DFT results

AlCsTe2 (I-42d) was studied in HSE06+D3, where its V/N equals 36.8 Å^3/atom.

Within r2SCAN+rVV10, CdBi8Sr3O24 (P-31m) is found to have a V/N of 15.3 Å^3/atom.

Ga4PtCsSi2 (P4/mmm) was studied in r²SCAN, where its V/N equals 23.0 Å^3/atom.

Within r2SCAN+U, LaBi8Fe7B16O48 (R-3) is found to have a V/N of 11.1 Å^3/atom.